DFT results

formula & case & functional & length of the newly formed Ga-Sn bond in the product [angstrom] \\
\hline
Ge(001)-(2×1)-H surface & reaction Ga(CH3)3(g) + H* → Ga(CH3)2* + CH4(g) (exchange with a surface group; the two bonds swap partners) at a surface Sn atom next to Ge, A = 2.56 nm² per surface cell & r²SCAN+rVV10 & 2.64 \\